Crystal & Symmetry & System & Functional & Result \\
\hline
6H-BaFeO3 & - & - & r2SCAN & DOS within ~0.4 eV of EF 0.233 states/eV per atom; DOS spin polarization near EF -90.74 %; largest on-site spin moment 3.766 Bohr magnetons \\
RuSn2 & I4/mcm & Ca substituting for Sn (Ca_Sn), 1 of 16 replaced & PBEsol & DOS within ~0.4 eV of EF 0.678 states/eV per atom \\